| Crystal | Case | Functional | Remark | Result |
|---|---|---|---|---|
| reaction Ru(Me-amd)* → Ru* + Me-amd* on Al-terminated RuAl(100) | Me-amd: N,N'-dimethylacetamidinate | harmonic transition-state theory on r2SCAN+rVV10//rev-vdW-DF2 | the same calculation in rev-vdW-DF2 missed its lab check on barriers | log10 kf(200 °C) in s⁻¹ 5.9; log10 kf(300 °C) in s⁻¹ 6.9; log10 kf(400 °C) in s⁻¹ 7.6; base-10 logarithm of the per-site reverse rate constant in s⁻¹ at 300 °C and unit coverages 1.4 |
| reaction HF* → F* + H* on Mo/N-terminated β-Mo2N(001) | - | harmonic transition-state theory on RPBE//rev-vdW-DF2 | - | log10 kf(200 °C) in s⁻¹ 12.4; log10 kf(300 °C) in s⁻¹ 12.4; log10 kf(400 °C) in s⁻¹ 12.5; base-10 logarithm of the per-site reverse rate constant in s⁻¹ at 300 °C and unit coverages 0.4; log10 γ at 300 °C, γ = reaction probability per gas-surface collision -1.0 |
| reaction Ti(CH3CH(CH3)O)3* → Ti(CH3CH(CH3)O)2* + CH3CH(CH3)O* on Si-terminated C54-TiSi2(111) | - | harmonic transition-state theory on RPBE//rev-vdW-DF2 | no saddle was found on the path | log10 kf(200 °C) in s⁻¹ -1.7; log10 kf(300 °C) in s⁻¹ 0.7; log10 kf(400 °C) in s⁻¹ 2.5; base-10 logarithm of the per-site reverse rate constant in s⁻¹ at 300 °C and unit coverages 7.0 |
| Mo(CO)5* → Mo(CO)4* + CO* on Si-terminated tetragonal MoSi2(112) | - | harmonic transition-state theory on optB88-vdW//rev-vdW-DF2 | the same calculation in rev-vdW-DF2 missed its lab check on barriers | log10 kf(200 °C) in s⁻¹ 7.2; log10 kf(300 °C) in s⁻¹ 8.0; log10 kf(400 °C) in s⁻¹ 8.6; base-10 logarithm of the per-site reverse rate constant in s⁻¹ at 300 °C and unit coverages 7.9 |
| the reaction MoCp(CO)2(NO)* → Mo(cyclo[CCHCHCHCH])(CO)2(NO)* + H* on Mo(110) precovered with 11.4 H per nm² | 1.75 nm² cell | harmonic transition-state theory on rev-vdW-DF2 | this method missed its lab check on clean surfaces' barriers; an adsorbed state may be short-lived; the barrier may be too high, as the path starts above the reactants' lowest state; may be too fast, as any rise to the separated fragments isn't counted | log10 kf(200 °C) in s⁻¹ -4.9; log10 kf(300 °C) in s⁻¹ -1.7; log10 kf(400 °C) in s⁻¹ 0.6 |
| decomposition of surface-bound RhCl(CO)2 to surface-bound Rh(CO)2 and Cl on Rh(111) already carrying 6.0 Cl adatoms per nm² | 1.01 nm² cell | harmonic transition-state theory on RPBE//rev-vdW-DF2 | an adsorbed state may be short-lived; no saddle, and the path may rise further; may be too fast, as any rise to the separated fragments isn't counted | log10 kf(200 °C) in s⁻¹ -9.1; log10 kf(300 °C) in s⁻¹ -5.3; log10 kf(400 °C) in s⁻¹ -2.6 |
| the reaction CH3CH(CH3)OH* → CH3C(CH3)OH* + H* on Ru(0001) | - | harmonic transition-state theory on r2SCAN+rVV10//rev-vdW-DF2 | the same calculation in rev-vdW-DF2 missed its lab check on barriers | log10 kf(200 °C) in s⁻¹ 5.7; log10 kf(300 °C) in s⁻¹ 6.9; log10 kf(400 °C) in s⁻¹ 7.8; base-10 logarithm of the per-site reverse rate constant in s⁻¹ at 300 °C and unit coverages 4.7; log10 γ at 300 °C, γ = reaction probability per gas-surface collision -0.4 |
| the reaction Ni(acac)2* → Ni(acac)* + acac* on Ni(111) | acac: acetylacetonate | harmonic transition-state theory on rev-vdW-DF2 | this method missed its lab check on barriers; close to its periodic image, so may depend on the cell's size; no saddle, and the path may rise further | log10 kf(200 °C) in s⁻¹ 7.4; log10 kf(300 °C) in s⁻¹ 8.6; log10 kf(400 °C) in s⁻¹ 9.4; base-10 logarithm of the per-site reverse rate constant in s⁻¹ at 300 °C and unit coverages 9.7; log10 γ at 300 °C, γ = reaction probability per gas-surface collision 0.0 |